Computed values

formula	case	functional	remark	d_avg of the bonds involved in the stretching mode [Å]
amorphous SiO2 surface model (OH coverage = 4.1 nm⁻²)	band of the Si-O stretch of OH bonded to Hf and Si (one mode per cell) at the reacting site after the step O-H* + O-Hf(OMe)3* → (O)2Hf(OMe)2* + MeOH (earlier: Hf(OMe)4 monomer binds at O-H and loses OMe as MeOH), 1.5 nm² supercell	GGA-PBEsol	one small patch, and a learned potential made the glass; the product may have lower forms	1.687